{"formula": "a free-standing (100) film of 6 cation layers cut from polar orthorhombic (Pca21) ZrO2", "case": "polar axis c, with 1 × (O added as a peroxide) on each face per 26 Å² cell", "xc": "r²SCAN+rVV10", "remark": "not checked against measurements; it may have no barrier to the lower form; only metastable", "polar displacement ratio u_mid/u_bulk (mid-film component along u_bulk) [%]": 80, "magnitude of the in-plane cation–anion polar displacement at the film center [angstrom]": 0.233, "size of the out-of-plane polar shift between the cation and anion sublattices in the middle of the film [angstrom]": 0.000}
{"formula": "vacuum-separated Hf0.5Zr0.5O2 (010) slab containing 6 cation planes and constructed from the non-centrosymmetric orthorhombic structure (space group Pca2_1)", "case": "polar axis c, Hf and Zr in alternate planes, in-plane lattice relaxed, with areas as cut, bare", "xc": "r²SCAN+rVV10", "remark": "not checked against measurements", "polar displacement ratio u_mid/u_bulk (mid-film component along u_bulk) [%]": 107, "magnitude of the in-plane cation–anion polar displacement at the film center [angstrom]": 0.308, "size of the out-of-plane polar shift between the cation and anion sublattices in the middle of the film [angstrom]": 0.000}
{"formula": "a free-standing (101) film of 8 cation layers cut from polar orthorhombic (Pca21) HfO2", "case": "polar axis c, with 1 NH3 taken up on each face per 36 Å² cell", "xc": "r²SCAN+rVV10", "remark": "not checked against measurements; it may have no barrier to the lower form; only metastable", "polar displacement ratio u_mid/u_bulk (mid-film component along u_bulk) [%]": 52, "magnitude of the in-plane cation–anion polar displacement at the film center [angstrom]": 0.155, "polar shift of the cation sublattice against the anion sublattice at the slab center, toward the positive face [angstrom]": 0.063}